DFT results

## Cd2SiO4 (I-42m)
DD-RSH-CAM with spin-orbit coupling results
calculated energy gap: 5.43 eV